{"compound": "amorphous SiO2 surface with 1.4 free OH/nm²", "system": "etch step (*O)3Si(OH) + HF(g) + NH3(g) → (*O)3SiF + H2O(g) + NH3(g) (HF replacing OH, with NH3 as the proton's relay), scission of the 1.62 Å bond at the Si with starting Si-O bonds of 1.62, 1.63, 1.65 and 1.66 Å, in-plane cell area 1.45 nm²", "method": "HSE06-D3(BJ)//r2SCAN+rVV10 with a ωB97M-V cluster correction", "remark": "r2SCAN+rVV10 missed its lab check on barriers; a lower path may exist; one patch of a glass that a learned potential made; one site of one small amorphous model; the surface is metastable, as it has a lower form", "E_act (adsorbed reactants → TS) [eV]": 0.64, "ΔETS vs. isolated reactants [eV]": -0.70, "reverse barrier height (from an intermediate state) [eV]": 0.46, "overall activation barrier including desorption (largest uphill energy difference from any state to a later one) [eV]": 0.97}